With MACE-MPA-0 (machine-learned potential), we obtain for ruthenium monosilicide in Immm, No. 71 a lowest zone-center optical phonon frequency (negative if imaginary) of 127.5 cm^-1.
Calculations on InGaTe2 in P3m1 with rVV10 yield a lowest zone-center optical phonon frequency (negative if imaginary) of 18.16 cm^-1.
Calculations on MgYCu4 in F-43m, No. 216 (lattice parameters set to MgYCo4 values) with PET-OMat-S (machine-learned potential) yield a lowest zone-center optical phonon frequency (negative if imaginary) of 128.6 cm^-1.
Calculations on HfZr2Se3Te3 in P3m1 with r²SCAN+D3(BJ) yield a lowest zone-center optical phonon frequency (negative if imaginary) of 18.49 cm^-1.
With DFT-HSE06, we obtain for ZrWCoSi2 in I-4m2, No. 119 ((110) plane strained biaxially by +1.5%) (remark: doubtful) a lowest zone-center optical phonon frequency (negative if imaginary) of 118.8 cm^-1.
With DFT-r2SCAN, we obtain for Ba2BiTaO6 in R-3, No. 148 a lowest zone-center optical phonon frequency (negative if imaginary) of 24.91 cm^-1, an ε_∞ (isotropic average) of 5.135, a direction-averaged n(0) of 2.266 and a birefringence (n_e − n_o) of -0.022.
Calculations on ordered Ga0.5Al0.5As0.25Sb0.75 in P3m1, No. 156 ((11-20) plane strained biaxially by +1%) with PET-MAD-S 1.6 (machine-learned potential) yield a lowest zone-center optical phonon frequency (negative if imaginary) of 42.57 cm^-1.
With DFT-PBEsol, we obtain for Ta2TiCo9 in P-3m1 a lowest zone-center optical phonon frequency (negative if imaginary) of 104.5 cm^-1.
Calculations on boron nitride in P-6m2, No. 187 (uniaxial ε_[0001] = +1.5%, ε_⊥ = 0) with rVV10 yield a lowest zone-center optical phonon frequency (negative if imaginary) of 43.58 cm^-1.
With DFT-HSE06, we obtain for Au2HgGeS2Te2 in Fmm2, No. 42 a lowest zone-center optical phonon frequency (negative if imaginary) of -26.33 cm^-1.
Calculations on ScMnPb in P63/mmc with DFT-r2SCAN yield a lowest zone-center optical phonon frequency (negative if imaginary) of 53.58 cm^-1.
Calculations on Y2ZnPd3 in R-3m, No. 166 with DFT-PBEsol yield a lowest zone-center optical phonon frequency (negative if imaginary) of 64.90 cm^-1.